DFT results

Task: estimate the r2SCAN meta-GGA result for Zr6RhSb2 in P-62m.
Answer: mean Bader charge on zirconium atoms 1.03 e, mean Bader charge on rhodium atoms -2.48 e and mean Bader charge on antimony atoms -1.85 e

Task: estimate the r2SCAN meta-GGA result for TaRh9Sn2 in P4/mmm.
Answer: mean Bader charge on tantalum atoms 1.63 e, mean Bader charge on rhodium atoms -0.38 e and mean Bader charge on tin atoms 0.89 e